DFT results

At the RPBE level, Mg on the Co site at the CSL interface between Si-terminated CoSi2(111) and β-Si3N4(0001) (interfacial solute density of one atom per 0.49 nm², 4:1 surface cells in coincidence at 0°, Si3N4 side strained by -1.2% and -1.2%) (remark: the same calculation in r2SCAN missed its lab check; an idealized interface, with no sites tried inside the Si3N4; depends on the coverage, as the cell is narrow; the fracture surfaces are metastable; includes a transfer of charge that parted faces wouldn't have) shows a Rice-Wang ΔW_sep per solute, solute retained on the cleaved Si3N4 surface (< 0 embrittling) of -1.05 eV.
According to DD-r2SCAN, a Te dopant on an O site (TeO) in α-aluminum oxide (space group R-3c, rhombohedral) (overall spin moment 0 μB when the defect charge is +6, 1 μB when it is +5) (remark: it has rearranged away from the named sites; the same atoms are lower as another defect; an unsure charge correction) has a mass-weighted displacement ΔQ between charge states +6 and +5 of 4.84 amu^½ Å and a maximum ionic displacement between the +6 and +5 charge states of 0.36 angstrom.
At the HSE06 hybrid DFT level, a Ca–F defect pair (CaGa–FN) in α-gallium nitride (charge 0, spin 1/2, about C1 symmetry, nucleus: Ga with 3 N at 1.96 Å, with the most spin) (remark: this charge is never the stable one; the isotropic part lacks core polarization) shows an A_iso(⁶⁹Ga) of 2110 MHz and a ⁶⁹Ga anisotropic hyperfine parameter b (A∥ = a + 2b) of 98.3 MHz.
At the DD-r2SCAN level, a F dopant on an O site (FO) in cubic yttria (overall spin moment 0 μB when the defect charge is +1, 1 μB when it is 0) shows a mass-weighted displacement ΔQ between charge states +1 and 0 of 2.95 amu^½ Å and a maximum ionic displacement between the +1 and 0 charge states of 0.18 angstrom.
According to ωB97X-D3(BJ), the ligand redistribution GaF3(g) + GeH4(g) → GaHF2(g) + GeH3F(g) has a bond length r(Ga–F) (reactant 1, reacting bond) of 1.73 angstrom, a Mayer bond index for the Ga-F bond that reacts in the first reactant of 1.06, a q_Hirshfeld(Ga) in the first reactant of 0.83 e, a length of the germanium–hydrogen bond that reacts in the second reactant of 1.53 angstrom, a MBO(Ge–H) for the reacting bond in the second reactant of 0.96 and a Hirshfeld charge on Ge in the second reactant of 0.24 e.
According to RPBE on rescaled r2SCAN geometries, Br trapped at a vacancy of Hf in HfN (space group Fm-3m) (Br next to 6 N and 4 Hf, including the vacancy's formation, Br taken from HBr with release of H2, removed Hf referred to the pure element) (remark: not checked against measurements) has an energy of solution ΔE_sol (ZPE not included) of 6.81 eV and a ΔE_sol (with r2SCAN ZPE correction) of 6.83 eV.
At the GGA-PBEsol level, Ga diffusion along the Σ11 (113)[1-10] symmetric tilt grain boundary in fcc Rh (remark: the same calculation in r2SCAN missed its lab check) shows an Em(Ga_Rh–V_Rh) along [1-10] of 1.01 eV, an Em(Ga_Rh–V_Rh) along [33-2] of 1.84 eV, an activation energy for migration of the Ga interstitial or interstitialcy along [1-10] of 1.93 eV and an activation energy for migration of the Ga interstitial or interstitialcy along [33-2] of 2.05 eV.
According to HSE06 hybrid DFT, a Nb dopant on an In site (NbIn) in ZB indium phosphide (overall spin moment 0 μB when the defect charge is +2, 1 μB when it is +1) has a mass-weighted displacement ΔQ between charge states +2 and +1 of 1.50 amu^½ Å and a maximum ionic displacement between the +2 and +1 charge states of 0.05 angstrom.
At the HSE06 hybrid DFT level, free-standing 2H-MoS2 ML with Y at one Mo site and an H atom adsorbed beside it (remark: the same atoms are lower as another defect; such values missed their lab check) shows a (1-/0) defect level above the top of the valence band of 1.02 eV, a (1-/0) defect level below the bottom of the conduction band of 1.20 eV and a (0/-1) charge transition level relative to the vacuum level of -5.35 eV.
According to r2SCAN on HSE06 geometries, a Ga–S defect pair (GaSi–SC) in 4H-silicon carbide (space group P6_3mc, hexagonal) (4H polytype, charge 0, spin 1/2, on the hexagonal site of C and the hexagonal site of Si, about C1 symmetry, nucleus: S with 3 Si at 2.16 to 2.19 Å and 1 Ga at 2.28 Å, part of the defect, 2.19 Å from the atom with the most spin) (remark: may not be the lowest state of this charge; the cell is far too small for this state; sensitive to the k-mesh; the isotropic part lacks core polarization) has an isotropic ³³S hyperfine constant of 59.2 MHz and a ³³S axial hyperfine coupling constant b (where A∥ = a + 2b) of 1.64 MHz.
According to r2SCAN+rVV10, zinc blende ZnO with Na on 8.33% of the cation sites and Sc on 8.33% of the cation sites (stress-free, one quasi-random Zn40Na4Sc4O48 cell) (remark: not checked against measurements) has an energy referenced to the wurtzite polymorph of 18.4 meV per formula unit.
At the DD-PBE0 on HSE06 geometries level, a Hf–Na defect pair (Hf_Si–Na_i) in alpha-quartz silica (space group P3_221, trigonal) (charge 0, spin 1/2, about C1 symmetry, nucleus: Hf with 4 O at 1.95 to 2.03 Å, part of the defect and with the most spin) (remark: hardly checked against measurements for such a metal; this charge is never the stable one; the orbital term is left out, and may be large; the isotropic part lacks core polarization) shows a ¹⁷⁷Hf Fermi contact hyperfine interaction of 640 MHz and a ¹⁷⁷Hf dipolar HFC A_dip (A∥ = A_iso + 2A_dip) of 5.20 MHz.
According to r2SCAN+rVV10, a gain peak (mostly the symmetric Ge-H stretch of GeH3 bonded to Ge) in the infrared difference spectrum (after less before, reacting groups only, field normal to the surface, 20 cm-1 line width) of the step Ge2H6(g) → GeH3* + GeH3* (at two bonded surface atoms (bare Ge and bare Ge)) on H-terminated Si(110) (apart from the reaction site) (1.3 nm² surface cell) (remark: not checked against measurements; the product may have lower forms) has an IR intensity gained per cell (single-line equivalent at equal height) of 69 km/mol.
According to PBEsol + non-self-consistent spin-orbit coupling on rescaled r2SCAN geometries, a free-standing [110] NW (diameter 0.44 nm) of cubic rhodium silicide (space group P2_13, cubic) (8-atom Rh4Si4 repeat unit, axial transport at 300 K) (remark: not checked against measurements; partly reconstructed from the ideal cut; run without spin, though it may be magnetic) has a ballistic conductance Gb with EF shifted by -0.1 eV of 1.55 G₀.
At the r2SCAN meta-GGA level, a N–O defect pair (NO–ON) in orthorhombic disilicon dinitride oxide (space group Cmc2_1, orthorhombic) (minimum-energy configuration at every charge state) (remark: the supercell may bias an open shell's anisotropy; not checked against measurements) shows a strain derivative of the defect formation energy, dE_f/dε, for biaxial tension in the (001) plane, q = +1, EF at the VBM of 1 meV/% and a first derivative of the defect formation energy with respect to tensile strain, [100] uniaxial stress, q = +1, Fermi level pinned at the top of the valence band of -8 meV/%.
According to ωB97M-V/C-PCM//B3LYP-D4 with no outer waters and a literature proton hydration energy, the reaction [In(C10H13N2O8)(H2O)] + H2O ⇌ [In(C10H12N2O8)(H2O)2]⁻ + H⁺ in aqueous solution (ligand, in any protonation state: ethylenediaminetetraacetate) (remark: the same calculation in ωB97M-V/SMD missed its lab check) has an ionisation constant pKa at 25 °C of -1.4.